Computed values

r2SCAN run on distrontium cerium oxide [Pbam, orthorhombic], (110)-oriented surface, terminated by Sr over O finished: surface energy γ = 1.06 J m-2
r2SCAN run on scheelite-type yttrium vanadate [I41/a, tetragonal], (001)-oriented surface, terminated by 2 O over YV, from the bulk band edges finished: E_vac − E_CBM = 4.40 eV
r2SCAN with HSE06 band edges run on PtSiSb [Pbca, orthorhombic], Sb-site vacancy finished: N_unpaired (q = +1) = 0.00, N_unpaired (q = 0) = 1
r2SCAN run on Sc2Mg2Ag2AuZn [P-4m2, tetragonal], (001)-oriented surface, terminated by ScMg over AgAu finished: workfunction = 3.28 eV